Simulation summary

Q: What does rev-vdW-DF2 give for TaCl4 adsorbed on the N-terminated (10-11) surface of ε-TaN?
A: The shortest bond from adsorbate Ta to surface N is 2.09 Å, the shortest bond from adsorbate Ta to surface Ta is 2.65 Å, the shortest bond from adsorbate Cl to surface Ta is 2.48 Å and the longest Ta-Cl bond length within the adsorbate is 2.72 Å.